Computed values

the tetragonal PrOI(001)/cubic AlAs(110) heterojunction was studied in r²SCAN+rVV10 with HSE06 band edges (remark: 4f levels left out), where its valence band discontinuity ΔEv (positive if higher in PrOI) equals -1.12 eV and its conduction band discontinuity ΔEc (positive if higher in PrOI) equals 1.22 eV.
Within r²SCAN+rVV10 with HSE06 band edges, the monoclinic Sr2B2O5(101)/trigonal SiO2(10-10) heterojunction is found to have a valence band discontinuity ΔEv (positive if higher in Sr2B2O5) of 2.61 eV and a conduction band discontinuity ΔEc (positive if higher in Sr2B2O5) of 0.912 eV.
Within r²SCAN+rVV10 with HSE06 band edges, Fm-3m NaI(100) on Pnma GeS(100) is found to have a valence band discontinuity ΔEv (positive if higher in NaI) of -1.03 eV and a conduction band discontinuity ΔEc (positive if higher in NaI) of 1.75 eV.
the orthorhombic BaPdS2(010)/hexagonal BN(0001) heterojunction was studied in r²SCAN+rVV10 with HSE06 band edges, where its valence band discontinuity ΔEv (positive if higher in BaPdS2) equals 2.70 eV and its conduction band discontinuity ΔEc (positive if higher in BaPdS2) equals -1.62 eV.
Within r²SCAN+rVV10 with HSE06 band edges, Pna21 ZnGeN2(100) on C2/c BiVO4(110), fit 4 is found to have a valence band discontinuity ΔEv (positive if higher in ZnGeN2) of 0.591 eV and a conduction band discontinuity ΔEc (positive if higher in ZnGeN2) of 0.717 eV.
F-43m ZnSe(100) on I4mm Pb2ZrTiO6(110) [perovskite (100)] was studied in r²SCAN+rVV10 with HSE06 band edges, where its valence band discontinuity ΔEv (positive if higher in ZnSe) equals 0.676 eV.
Within r²SCAN+rVV10 with HSE06 band edges, the cubic PbSe(110)/cubic GaP(110) heterojunction is found to have a valence band discontinuity ΔEv (positive if higher in PbSe) of 0.268 eV and a conduction band discontinuity ΔEc (positive if higher in PbSe) of -1.63 eV.
Pnma Sb2S3(100) on R3m BaTiO3(11-20) was studied in r²SCAN+rVV10 with HSE06 band edges, where its valence band discontinuity ΔEv (positive if higher in Sb2S3) equals 1.71 eV and its conduction band discontinuity ΔEc (positive if higher in Sb2S3) equals -0.170 eV.
Within r²SCAN+rVV10 with HSE06 band edges, I41/a SrMoO4(101) on P63/mmc WS2(0001) is found to have a valence band discontinuity ΔEv (positive if higher in SrMoO4) of -1.37 eV and a conduction band discontinuity ΔEc (positive if higher in SrMoO4) of 2.31 eV.
the olivine-type BeAl2O4(101)/cubic Si(100) heterojunction was studied in r²SCAN+rVV10 with HSE06 band edges, where its valence band discontinuity ΔEv (positive if higher in BeAl2O4) equals -4.23 eV and its conduction band discontinuity ΔEc (positive if higher in BeAl2O4) equals 3.06 eV.
Within r²SCAN+rVV10 with HSE06 band edges, the cubic ZnSe(100)/tetragonal HfO2(001) heterojunction is found to have a valence band discontinuity ΔEv (positive if higher in ZnSe) of 3.69 eV and a conduction band discontinuity ΔEc (positive if higher in ZnSe) of -0.275 eV.
the cubic HfO2(111)/cubic CsH(100) heterojunction was studied in r²SCAN+rVV10 with HSE06 band edges, where its valence band discontinuity ΔEv (positive if higher in HfO2) equals -2.78 eV and its conduction band discontinuity ΔEc (positive if higher in HfO2) equals -0.565 eV.
P42/mnm ZnF2(110) on F-43m SiC(110) was studied in r²SCAN+rVV10 with HSE06 band edges, where its valence band discontinuity ΔEv (positive if higher in ZnF2) equals -4.28 eV and its conduction band discontinuity ΔEc (positive if higher in ZnF2) equals -0.347 eV.
Within r²SCAN+rVV10 with HSE06 band edges, the orthorhombic BaB2Se6(001)/cubic Si(111) heterojunction, fit 4 is found to have a valence band discontinuity ΔEv (positive if higher in BaB2Se6) of -0.495 eV and a conduction band discontinuity ΔEc (positive if higher in BaB2Se6) of 0.980 eV.
Within r²SCAN+rVV10 with HSE06 band edges, the cubic ScPtSb(110)/hexagonal MoTe2(0001) heterojunction is found to have a valence band discontinuity ΔEv (positive if higher in ScPtSb) of 1.08 eV and a conduction band discontinuity ΔEc (positive if higher in ScPtSb) of 0.649 eV.
Within r²SCAN+rVV10 with HSE06 band edges, the Ruddlesden-Popper Ba2ZrS4(001)/hexagonal Li3P(0001) heterojunction is found to have a valence band discontinuity ΔEv (positive if higher in Ba2ZrS4) of -1.44 eV and a conduction band discontinuity ΔEc (positive if higher in Ba2ZrS4) of -1.36 eV.